Calculated properties

the gas-phase reaction TeH → Te + H; a collision-limit estimate on r²SCAN-D4//PBE0-D3(BJ) (remark: not checked against measurements; spin-orbit coupling is treated only roughly); upper-bound log10 k(p→∞) at 200 °C, with k in s⁻¹ -15.2; upper-bound log10 k(p→∞) at 300 °C, with k in s⁻¹ -9.9; upper-bound log10 k(p→∞) at 400 °C, with k in s⁻¹ -6.2